Simulation summary

amorphous In-Ga-O with In:Ga = 1:2, In atom (bonded to 6 O; 3.28 Å from the defect) at interstitial H (charge -1; as a hydroxyl; nearest metals Ga at 2.4 Å, Ga at 2.5 Å, Ga at 2.7 Å, Ga at 2.8 Å and In at 3.2 Å)
functional: LAK on r²SCAN geometries
remark: such values missed their lab check, which had only other elements; a learned potential made the glass; it may ionize in a larger cell; metals trap two of the electrons, and in HSE06 such forms are almost never as stable as charge +1
quadrupole coupling C_Q of ¹¹⁵In: -266 MHz

amorphous mixed oxide of indium, gallium and zinc in the atomic proportions 2:3:1, In atom (bonded to 5 O; 2.75 Å from the defect) at interstitial H (charge -1; as a hydroxyl; nearest metals Ga at 2.3 Å, Ga at 2.4 Å, In at 2.7 Å, In at 2.8 Å and In at 3.0 Å)
functional: HSE06 on r²SCAN geometries
remark: such values missed their lab check, which had only other elements; a learned potential made the glass; metals trap two of the electrons, and in HSE06 such forms are almost never as stable as charge +1; includes a lasting rearrangement of the glass
quadrupole coupling C_Q of ¹¹⁵In: -373 MHz